InSbY₃Al₃N₈ in Pm, no. 6 by DFT (PBEsol) → electron effective mass m* 0.67 mₑ
ScGa₃Al₄N₈ in R3̄m, no. 166 by DFT (PBE) → electron effective mass m* 0.30 mₑ